Computed values

r2SCAN meta-GGA predicts that CoAl (Pm-3m) (stretched along [110], otherwise unconstrained) (remark: run without spin, though a magnetic state lies lower at the highest stress; past the first instability in r2SCAN) has an interatomic distance of the most elongated Co-Al neighbor pair at 12.5% strain in tension of 2.631 Å, an interatomic distance of the most elongated Co-Al neighbor pair at 15% strain in tension of 2.672 Å, an interatomic distance of the most elongated Co-Al neighbor pair at 17.5% strain in tension of 2.713 Å, an interatomic distance of the most elongated Co-Al neighbor pair at 20% strain in tension of 2.755 Å, an interatomic distance of the most elongated Co-Al neighbor pair at 22.5% strain in tension of 2.798 Å and an interatomic distance of the most elongated Co-Al neighbor pair at 25% strain in tension of 2.840 Å.